Calculated properties

Mg9Se8I2 (P-3m1); r²SCAN+rVV10; volume per atom 22.3 Å3/atom
CrCuSe2 (R3m); HSE; highest magnetic moment on any atom 3.02 μB; μ_0M_s 0.00 T; energy gain of the FM state over the most stable alternative spin configuration -4 meV per magnetic atom
WHfB4 (Immm), wavelength: 633, thickness: 10; GGA-PBEsol; color coordinate b* 7; C*_ab 7; flat-surface absorptance averaged over the solar spectrum 31 %; daylight transmittance at a film thickness of 10 nm 20 %; energy width of the hyperbolic regime 0.00 eV; polarization-dependent reflectance difference (633 nm) 14 points
Ru2AlGe (Fm-3m); r²SCAN; volume per atom 13.3 Å3/atom
SnC2SbH7 (R3m); r²SCAN+rVV10; volume per atom 14.4 Å3/atom
Al5Si5C6N4 (P3m1); r²SCAN; magnetic moment per atom 0.00 μB/atom
cotunnite-type PbBr2; r²SCAN+rVV10; crystallographic density D_x 6.62 g/cc; energy above the convex hull of competing phases -388 meV per atom; cohesive energy per atom 3.07 eV/atom [experimental value: density = 6.66 g/cm³ (given as specific gravity), cohesive energy = 2.4 eV per atom]
paraelectric SbSI (Pnma); G0W0 with spin-orbit coupling; calculated band gap 2.27 eV [experimental value: optical gap = 1.95 eV (paraelectric, 300 K, optical absorption edge)]
HfScSb (I4/mmm); r²SCAN; magnetic moment per atom 0.00 μB/atom
T1-Mo5Si3; r²SCAN, from the optical spectrum; ħω_p (Drude) 3.43 eV
PaCeBaKO6 (F-43m); r²SCAN+rVV10; volume per atom 17.0 Å3/atom
AlLiTe2 (P3m1); HSE; calculated lowest direct bandgap 1.05 eV
ullmannite-type IrSbSe; r²SCAN; volume per atom 20.1 Å3/atom
Re3Li2CsO12 (R-3c); HSE06, on the structure from r²SCAN, of the electrons alone, at long wavelengths; n (HSE06) 1.562; HSE06-calculated refractive-index anisotropy Δn 0.024
RbIBr2 (P2_1/m); r²SCAN, of the electrons alone, at long wavelengths; refractive index n 1.987; birefringence Δn 0.866
Ba2TiO6Te (R3m); HSE; magnetic moment per atom 0.00 μB/atom